First-principles data

crystal & case & theory & remark & result \\
\hline
a-Ga-Zn-O (cation ratio Ga:Zn = 1:2) & Zn atom (bonded to 5 O and 1 H; to 5 O without the defect; 1.80 Å from the defect) at interstitial H (charge -1; as H on metal; nearest metals Ga at 1.6 Å, Zn at 1.8 Å, Zn at 2.8 Å, Ga at 2.9 Å and Ga at 2.9 Å) & r2SCAN & such values missed their lab check; a learned potential made the glass; usually not the lowest form at this charge & ⁶⁷Zn quadrupole coupling constant (C_Q) -7.1 MHz; quadrupolar asymmetry 0.89 \\
InGaZnO₄ (amorphous, quench rate = 270 K/ps) & Zn atom (bonded to 4 O; 3.27 Å from the defect) at an O vacancy (charge +2; the missing O was bonded to 1 Ga and 2 Zn; nearest metals Ga at 2.0 Å, Ga at 3.0 Å, Zn at 3.0 Å, Zn at 3.0 Å and Ga at 3.1 Å) & HSE06 on r2SCAN geometries & such values missed their lab check; a learned potential made the glass; includes a lasting rearrangement of the glass & ⁶⁷Zn quadrupole coupling constant (C_Q) 25.0 MHz \\